Simulation summary

* In2BiSe4 (P4/nnc): LDA theoretical electronic band gap 1.36 eV
* Pb3Ta3C4Ge2 (P3m1, no. 156), at the lattice parameters of Sn3Ta3C4Ge2: LDA theoretical electronic band gap 0.00 eV
* GeSi5N8 (Pm, no. 6), +2% (001) biaxial strain: GFN1-xTB (tight binding) theoretical electronic band gap 3.69 eV
* PbCdS2O6 (Pm), -0.75% biaxial strain in the (001) plane: revPBE theoretical electronic band gap 2.73 eV
* Fe5Ni (Cmmm, no. 65), under biaxial strain of +1.5% in the (001) plane, other dimensions fixed: GGA-PBE theoretical electronic band gap 0.00 eV
* Hf2CrN3 (P-6m2), at 4 GPa: GGA-PBE theoretical electronic band gap 0.00 eV
* CuAu-ordered InGaP2 (P-4m2, no. 115), -1.5% (001) biaxial strain: HSE06@PBE theoretical electronic band gap 1.56 eV; vs lab value: unstrained Ga0.5In0.5P (alloy, F-43m): band gap = 1.92 eV (298 K, totally disordered alloy, near 1:1 Ga:In)
* In2Al2N3P (Pmm2, no. 25), +0.75% (001) biaxial strain: GGA-PBEsol theoretical electronic band gap 0.00 eV
* HfSnS4 (C2/m, no. 12): optB88-vdW theoretical electronic band gap 0.00 eV
* magnesium oxide (MgO) (Fm-3m, no. 225), ε_[111] = +3%, uniaxial: GW (G0W0@LDA) theoretical electronic band gap 7.13 eV; vs lab value: unstrained MgO (magnesia, Fm-3m): band gap = 7.8 eV
* In2TeSe, nanosheet: LDA theoretical electronic band gap 1.06 eV
* Cd2SSe (P3m1, no. 156), ε_[11-20] = +1%, uniaxial: PBE0@PBE theoretical electronic band gap 2.31 eV